| Formula | Space group | Functional | E$_{form}$ [eV per atom] |
|---|---|---|---|
| SnZnO2 | P3m1 | DFT (PBE) | -1.1 |